Computed values

[Hartree-Fock] Sr2TiPbO6 (space group P21/c), N_{O} (site 2 of 3), 1 in 24: total magnetization of the cell = 1 μB, largest on-site spin moment = 0.837 μB
[HSE06] Fe2CoGa (space group P4/mmm), neutral N_{i}, 32-atom cell: total magnetization of the cell = 59.7 μB, largest on-site spin moment = 3.086 μB
[MS-B86bl] chalcopyrite cadmium tin arsenide (space group I-42d), In_{Sn}, 1 in 8 (remark: doubtful): total magnetization of the cell = 0.496 μB, largest on-site spin moment = 0.036 μB
[mTASK] α-sodium metavanadate (space group C2/c), Cd_{Na} (site 2 of 2), 1 in 8: total magnetization of the cell = 1 μB, largest on-site spin moment = 0.467 μB
[PBEsol] CuBiHfS4 (space group Imma), neutral Hf vacancy, 28-atom cell (remark: doubtful: the moment doesn't fit the electron count, so bands are partly filled on this k-mesh): total magnetization of the cell = 0.834 μB, largest on-site spin moment = 0.070 μB
[LAK] Ga6AlSb7 (space group R3), neutral Sb vacancy (site 3 of 3), 28-atom cell (remark: doubtful): total magnetization of the cell = 1 μB
[PBEsol] potassium tetrachloroaurate (space group P21/c), Ge_{Au} (site 1 of 2), 1 in 4: total magnetization of the cell = 1 μB, largest on-site spin moment = 0.392 μB
[r2SCAN+rVV10] strontium tungstate (space group C2/c), Rh_{W}, 1 in 4: total magnetization of the cell = 1 μB, largest on-site spin moment = 0.382 μB
[HSEsol] BaLaMn2S5 (space group P4/mmm), neutral S vacancy (site 1 of 2), 36-atom cell (remark: not the ground state): total magnetization of the cell = 38 μB, largest on-site spin moment = 4.402 μB
[r2SCAN+D3(BJ)-ATM] RbSnCl3 (space group R-3), neutral Sn-on-Cl antisite, 30-atom cell: total magnetization of the cell = 1 μB, largest on-site spin moment = 0.316 μB
[LDA] CaNi2P2O8 (space group R-3), neutral O vacancy (3-fold site), 52-atom cell: total magnetization of the cell = 0.000 μB, largest on-site spin moment = 1.536 μB
[HISS] SrInClBr2 (space group P21/m), neutral v_{Cl}, 30-atom cell: total magnetization of the cell = 1 μB
[r²SCAN] Na2LaO6I (space group R-3), Gd_{La}, 1 in 7: total magnetization of the cell = 7 μB, largest on-site spin moment = 6.742 μB
[MGGAC] GaAl3N4 (space group I-42m), neutral Al vacancy (site 1 of 2), 40-atom cell: total magnetization of the cell = 2.998 μB, largest on-site spin moment = 0.484 μB
[r²SCAN] kesterite-type CZTS, Mn_{Zn}, 1 in 4: total magnetization of the cell = 5 μB, largest on-site spin moment = 4.271 μB
[optB88-vdW] Cs2TeI4 (space group I4/mmm), Sb_{Te}, 1 in 4: total magnetization of the cell = 1 μB, largest on-site spin moment = 0.789 μB